First-principles data

Crystal & Space group & Case & Method & Surface energy [J/m²] \\
\hline
AgZnPO4 & P21/c & (010) surface, ending in ZnO2 over O & r2SCAN & 0.59 \\